{"formula": "gas-phase dissociation BCl(NMe2)2⁺ → B(NMe2)2⁺ + Cl", "xc": "ωB97M-V//ωB97X-D3(BJ)", "remark": "not checked against measurements", "0 K dissociation energy [eV]": 2.16}
{"formula": "diamond cubic Si", "case": "substitutional Co atom (Co_Si), charge-neutral paramagnetic centers with 1 unpaired electron, N_def = 1×10^20 cm^-3", "xc": "HSE06 (partly with r2SCAN force constants) + T-matrix and Boltzmann transport", "remark": "the same calculation in r2SCAN missed its lab check; leaves out scattering by the defect's spin or reorientation; rough, as its electronic state depends on the k-points", "average phonon-defect scattering rate at 1 THz due to force-constant changes only [ns⁻¹]": 3.9, "average phonon-defect scattering rate at 1.5 THz due to force-constant changes only [ns⁻¹]": 46, "average phonon-defect scattering rate at 2 THz due to force-constant changes only [ns⁻¹]": 590, "average phonon-defect scattering rate at 3 THz due to force-constant changes only [ns⁻¹]": 110, "average phonon-defect scattering rate at 4 THz due to force-constant changes only [ns⁻¹]": 130, "average phonon-defect scattering rate at 6 THz due to force-constant changes only [ns⁻¹]": 110}
{"formula": "otherwise H-covered (0001) surface of 4H-SiC", "case": "reaction GeH4(g) → GeH3* + H* (dissociative adsorption) at two neighbouring top atoms (bare Si and bare Si), surface cell area 0.98 nm²", "xc": "RPBE//r2SCAN+rVV10", "remark": "not checked against measurements; its electronic state is in doubt; other bonds change too", "reaction energy ΔE, separated reactants → product [eV]": -1.15}
{"formula": "H-transfer step from adsorbed CH3CN to the Cu(111) surface, CH3CN* → CH2CN* + H*", "xc": "r2SCAN+rVV10//rev-vdW-DF2", "remark": "not checked against measurements", "ΔE of reaction with adsorbates at infinite separation [eV]": 0.32}
{"formula": "a-SiO2 with an OH site density of 4.1 sites/nm²", "case": "reaction O-H* + AlMe3 → O-AlMe2* + CH4 (AlMe3 = trimethylaluminium) at a full inhibitor layer of acetic acid (bound by AcOH + OH* → C2H3O2* + H2O; 3.4 per nm²), less one molecule per cell,, 1.45 nm² surface unit cell, gas-phase pressure of 10 Pa", "xc": "transition-state theory on r2SCAN+rVV10", "remark": "not checked against measurements; one patch of a glass that a learned potential made; the slab has a lower form; with estimated vibrations", "log10 of the site-normalised net rate (s⁻¹) at 150 °C, parallel reactions not considered": 4.0, "log10 of the site-normalised net rate (s⁻¹) at 250 °C, parallel reactions not considered": 3.2, "log10 of the site-normalised net rate (s⁻¹) at 350 °C, parallel reactions not considered": 2.5}
{"formula": "H-transfer step from adsorbed BHCl to the Rh(111) surface, BHCl* → BCl* + H*", "xc": "harmonic transition-state theory on rev-vdW-DF2", "remark": "this method missed its lab check on barriers; the saddle is mainly another motion than the bond's breaking", "log10 of the forward rate constant in s⁻¹ at 200 °C": 12.6, "log10 of the forward rate constant in s⁻¹ at 300 °C": 12.6, "log10 of the forward rate constant in s⁻¹ at 400 °C": 12.7, "log10 of the reverse reaction rate per site in s⁻¹ at unit coverages and 300 °C": 4.3}
{"formula": "O vacancy near the interface of amorphous SiO2 on single-layer MoS2", "case": "2.5 Å into the amorphous SiO2 from interface 1, total charge 0, reaction: Si-Si + H2 → Si-H + H-Si", "xc": "HSE06+D3(BJ)", "remark": "one path at one site in one model; an end point may not be fully relaxed; not checked against measurements", "ΔE‡ (forward) [eV]": 1.94, "reverse reaction barrier [eV]": 3.51, "energy change of the reaction (products minus reactants) [eV]": -1.56}
{"formula": "reaction Al(CH3CH(CH2)CH3)* → Al* + CH3CH(CH2)CH3* on Al3Ti(110)", "xc": "non-spin-polarized r2SCAN+rVV10//rev-vdW-DF2 in VASP", "remark": "the same calculation in rev-vdW-DF2 missed its lab check; these minima needn't be the lowest", "forward activation energy from the local minimum immediately preceding the transition state [eV]": 1.170, "reverse activation energy relative to the adjacent product-side local minimum [eV]": 0.671}
{"formula": "HfSi2", "sg": "Cmcm, no. 63", "case": "stoichiometric composition", "xc": "PBEsol + transition-state theory with r2SCAN vibrations", "remark": "the same calculation in r2SCAN missed its lab check on diffusion in compounds; a lower path may exist", "Ea of Si net-transport diffusivity (not tracer) at 300 °C, ∥ c [eV]": 1.17, "base-10 logarithm of the net-transport diffusion coefficient of silicon along [001], as distinct from its tracer value, in cm²/s at 100 °C": -19.0, "base-10 logarithm of the net-transport diffusion coefficient of silicon along [001], as distinct from its tracer value, in cm²/s at 300 °C": -13.4, "base-10 logarithm of the net-transport diffusion coefficient of silicon along [001], as distinct from its tracer value, in cm²/s at 400 °C": -11.9}
{"formula": "O vacancy in the vicinity of the a-InGaZnO4/a-Al2O3 interface", "case": "3.8 Å into the amorphous InGaZnO4 from interface 1, site bonded to 3 Ga, EF at the VBM of amorphous InGaZnO4, vs. O2 molecules", "xc": "hybrid DFT (HSE06)", "remark": "one site in one model; a nearby site is lower; a lower state of another sort isn't counted; not converged with the cell's size; a lower structure may be missing; not checked against measurements", "defect formation energy in charge state +2 [eV]": -1.50}
{"formula": "isolated neutral Ag–I atom pair", "case": "lowest electronic state found, relative to the separated-atom limit", "xc": "scalar-relativistic Hartree-Fock", "remark": "not checked against measurements", "interaction potential at an internuclear distance of 0.35 Å [eV]": 9238.8, "interaction potential at an internuclear distance of 0.4 Å [eV]": 6423.0, "interaction potential at an internuclear distance of 0.45 Å [eV]": 4667.2, "interaction potential at an internuclear distance of 0.5 Å [eV]": 3475.3, "interaction potential at an internuclear distance of 0.6 Å [eV]": 1979.9, "interaction potential at an internuclear distance of 0.7 Å [eV]": 1152.4}
{"formula": "gas-phase reaction SnH3(NEt2) → SnH3(NHEt) + C2H4", "xc": "PBE0-D3(BJ)", "remark": "not checked against measurements", "enthalpy of reaction at 298 K [kJ mol⁻¹]": 87.3, "entropy of reaction, ΔS_rxn (T = 298 K, P = 1 bar) [J/(mol K)]": 167}
{"formula": "CCHCHCHC adsorbed on Mo(110)", "xc": "rev-vdW-DF2", "remark": "this method missed its lab check", "E_f (vs. CH4(g), H2(g)) [eV]": 3.64}
{"formula": "elementary step BC* → C* + B* over the aluminum-terminated (100) facet of RuAl", "xc": "optB88-vdW//rev-vdW-DF2", "remark": "not checked against measurements", "ΔE of reaction with adsorbates at infinite separation [eV]": 1.45}
{"formula": "a free-standing (001) film of 6 cation layers cut from tetragonal (P42/nmc) Hf0.5Zr0.5O2", "case": "indexed on a 3.6 × 3.6 × 5.2 Å cell, Hf and Zr in alternate planes, 1×2 cell, bare", "xc": "r2SCAN+rVV10", "remark": "not checked against measurements; it may have no barrier to the lower form; only metastable", "surface energy σ (mean of both faces) [J/m2]": 1.70, "relative energy with the bulk monoclinic (P21/c) phase set to zero [meV per cation]": 548.4, "E − E_min (E_min: lowest energy found for this film) [meV per cation]": 15, "magnitude of the vacuum-level step across the film [eV]": 0.00}
{"formula": "ferroelectric o-phase (Pca21) Hf0.5Zr0.5O2 (111) layer between two grounded Ru (0001) contacts", "case": "6 cation planes thick, ordered alloy, hcp Ru strained to fit the film, abrupt single-domain model, polarization counted from cubic fluorite, with Ta in place of all the outermost cations and 1/2 O added for each outermost cation at its top interface, at the top electrode", "xc": "RPBE on r2SCAN+rVV10 geometries", "remark": "the same calculation in r2SCAN+rVV10 missed its lab check; includes any change in the interface's bonding", "Φn(P away from electrode) − Φn(P toward electrode) [eV]": -0.08}
{"formula": "gaseous ZrCl2(OtBu)", "case": "name: (tert-butoxo)dichlorozirconium", "xc": "ωB97X-D3(BJ)", "Zr Hirshfeld charge [e]": 0.58, "net charge on each Cl atom from Hirshfeld population analysis [e]": -0.24, "total Hirshfeld charge of the OC(CH₃)₃ fragment [e]": -0.11, "Zr Hirshfeld spin population": 0.95, "per-atom Cl Hirshfeld spin population": 0.01, "Hirshfeld spin population on the tert-butoxide ligand": 0.01}
{"formula": "ferroelectric orthorhombic HfO2", "case": "Hf-site Zr (Zr_Hf), energetically preferred configuration in each charge state", "xc": "hybrid DFT (HSE06)", "remark": "not checked against measurements", "hydrostatic strain-induced shift in formation energy for charge state q = 0 at ΔV/V = -1.5% [meV]": 9, "hydrostatic strain-induced shift in formation energy for charge state q = 0 at ΔV/V = +1.5% [meV]": -9, "formation energy at -2% (001) biaxial strain relative to the unstrained crystal, q = 0 [meV]": 17, "formation energy at +2% (001) biaxial strain relative to the unstrained crystal, q = 0 [meV]": -17, "change in defect formation energy at -1% strain under uniaxial stress along [100], charge state 0 [meV]": 3, "change in defect formation energy at +1% strain under uniaxial stress along [100], charge state 0 [meV]": -3}
{"formula": "yttrium-doped tetragonal HfO2 (space group P42/nmc) with Y on 6.25% of its cation sites and compensating vacancies on 1.56% of its O sites", "case": "σ = 0, single SQS configuration, Hf30Y2O63", "xc": "DFT (PBEsol)", "shortest lattice parameter of the pseudocubic cell [Å]": 5.062, "intermediate axis length of the pseudocubic unit cell [Å]": 5.071, "max(apc, bpc, cpc) [Å]": 5.143}
{"formula": "dissociative ionization of gas-phase CClI3 by electron impact to give CClI2⁺ + I + 2e⁻", "xc": "ωB97M-V//ωB97X-D3(BJ)", "thermodynamic threshold (T = 0 K) [eV]": 9.19}
{"formula": "zinc blende GaAs", "sg": "F-43m, no. 216", "case": "Ga-site Ti (Ti_Ga), [defect] = 1×10²⁰ cm⁻³, q = +1, ignoring scattering from mobile carriers", "xc": "HSE06 (partly with r2SCAN force constants) + T-matrix and Boltzmann transport", "remark": "the same calculation in r2SCAN missed its lab check on dopants that give free carriers; the defect's scattering is probably a little low; from a small supercell, whose images affect the defect strongly", "suppression of the phonon thermal conductivity at 300 K [%]": 37, "thermal resistivity increment ΔW (300 K) [m K/kW]": 13}
{"formula": "an O vacancy with added 2 F near the interface of amorphous HfO2 on amorphous In2O3", "case": "1.3 Å into the amorphous In2O3 from interface 1", "xc": "hybrid DFT (HSE06)", "remark": "one site in one model; shallow levels aren't counted", "most stable charge state over the full EF range of the a-In2O3 bandgap [e]": 0.00}
{"formula": "N on O's site in amorphous InGaZnO4 of low density (4.75 g/cm³)", "case": "at an O site originally bonded to Ga at 1.84 Å, In at 2.04 Å, In at 2.11 Å", "xc": "DFT (r2SCAN)", "remark": "a learned potential made the glass; not checked against measurements, and a related check on crystals missed; one site in one model", "(+/-) charge transition level above the VBM [eV]": 0.41}
{"formula": "a free-standing (111) film of 5 cation layers cut from monoclinic (P21/c) ZrO2", "case": "with 3 NH3 taken up on each face per 49 Å² cell", "xc": "r2SCAN+rVV10", "remark": "not checked against measurements; sensitive to the arrangement of H", "magnitude of the vacuum-level step across the film [eV]": 0.00, "ionization potential change ΔI compared with the bare slab (bulk valence band top to vacuum level, both faces averaged) [eV]": -2.68}
{"formula": "gas-phase dissociative electron attachment e⁻ + InMe2Cl → InMe2⁻ + Cl", "xc": "ωB97M-V//ωB97X-D3(BJ)", "remark": "not checked against measurements", "thermodynamic threshold (T = 0 K) [eV]": 3.13}
{"formula": "S substituting for Sc at the coincidence interface of Al3Sc(111) with Si-terminated 3C-SiC(111)", "case": "most open Sc site substituted (one solute per 1.16 nm²), 4:13 commensurate cells, misorientation 13.9°, SiC strains 4.1% and 4.1%", "xc": "DFT (r2SCAN)", "remark": "not checked against measurements; an idealized interface, with no sites tried inside the SiC; the solute relaxes over 1 Å off that site", "E_seg vs. substitutional solute in bulk Al3Sc (E_seg < 0: segregation favored) [eV]": -1.94}
{"formula": "gaseous SrCp", "case": "name: (cyclopentadienyl)strontium", "xc": "PBE0-D3(BJ)//ωB97X-D3(BJ)", "remark": "not checked against measurements", "first vertical ionization energy [eV]": 4.93, "ionization energy (adiabatic) [eV]": 4.86, "vertical electron affinity [eV]": 0.65, "EA_ad [eV]": 0.72, "anion VDE [eV]": 0.75}
{"formula": "amorphous In-Ga-Zn oxide (In:Ga:Zn = 1:2:1)", "case": "metal atom (of those within 4 Å) whose 1s level changes most at interstitial H (charge +1)", "xc": "LAK ΔSCF on r2SCAN geometries", "remark": "not checked against measurements; a learned potential made the glass; some sites include a lasting rearrangement of the glass", "1-standard-deviation spread of the Ga 2p XPS chemical shift over the 5 sites at which that atom is gallium [eV]": 0.43, "1-standard-deviation spread of the In 3d XPS chemical shift over the 5 sites at which that atom is indium [eV]": 0.17, "1-standard-deviation spread of the Zn 2p XPS chemical shift over the 5 sites at which that atom is zinc [eV]": 0.09}
{"formula": "single MoS2 sheet", "case": "one impact of a neutral 25 eV Ar atom, normal incidence, aimed 0.1 Å from the center of the widest gap in the top layer, impact parameters 1.73 and 1.87 Å to two top-layer S atoms, slab temperature 0 K, depth measured from the topmost host atom (negative above it)", "xc": "r2SCAN molecular dynamics", "remark": "one trajectory, not a mean", "distance of the incident particle from the nearest target atom 80.6 fs into the simulation [Å]": 2.43, "distance of the incident particle from the nearest target atom 164.8 fs into the simulation [Å]": 2.15, "distance of the incident particle from the nearest target atom 261.8 fs into the simulation [Å]": 2.51, "distance of the incident particle from the nearest target atom 307.9 fs into the simulation [Å]": 3.09, "distance of the incident particle from the nearest target atom 334.2 fs into the simulation [Å]": 4.07}
{"formula": "N_O in the TaN(001)/a-HfO2/TaN(001) stack", "case": "2.1 angstrom from the electrode's outer atomic plane at interface no. 1, bonding partners 3 Hf and 1 Ta, 8.0×10¹³ per square centimetre", "xc": "DFT (PBEsol)", "remark": "one site in one model; only its sign was checked against measurements", "ΔSBH for electrons (positive = increase in effective work function) [eV]": 0.10}
{"formula": "hexacoordinate site on the (100) face of ScF3", "case": "reaction Sc* + 3 F* → Sc vacancy + ScF3(g) at a top Sc atom (originally bonded to 6 F), surface unit cell of 1.62 nm²", "xc": "ωB97M-V//r2SCAN+rVV10", "remark": "not checked against measurements; includes a rearrangement of the surface; the vacancy's form may be peculiar to r2SCAN+rVV10", "energy to desorb the etch product [eV]": 4.59}
{"formula": "first intermediate in the aqueous cleavage of the Ga-O bond of Ga(OH)2(H2O)-OGa(OH)2(H2O) (a cluster model of Ga2O3) by NH2OH (by its O)", "case": "3 further explicit waters, etchant at 1 mol/L, a path on which the metal first binds the new group; at this point: with the bond whole and a new group other than water on the metal", "xc": "ωB97M-V/SMD//B3LYP-D4", "Ga–O(leaving group) Wiberg bond index": 0.66, "IAO net charge q(Ga) of the central atom [e]": 1.33, "IAO charge on the leaving O [e]": -0.99}